formula; case; theory; remark; result
baddeleyite (ZrO2); substitutional arsenic impurity at the oxygen site, O site surrounded by 3 Zr atoms averaging 2.09 Å away, m_tot(q = +2) = 1 μB, m_tot(q = +1) = 0 μB; DD-r²SCAN; "it has rearranged away from the named sites; one charge is never the lowest (negative U); other motions may carry the capture; the host also self-traps holes; such barriers missed their lab check, and real ones can be far lower"; Marcus barrier for hole capture in charge state +1 1.11 eV
monoclinic HfO2; complex formed by a substitutional silicon impurity at the hafnium site and a vacancy on the oxygen sublattice, O site surrounded by 3 Hf atoms averaging 2.08 Å away, m_tot(q = 0) = 0 μB, m_tot(q = -1) = 1 μB; HISS; "one vibration describes it poorly; the carrier changes its orbital on the way; such barriers missed their lab check, and real ones can be far lower"; electron capture barrier from Marcus theory (initial charge state 0) 0.00 eV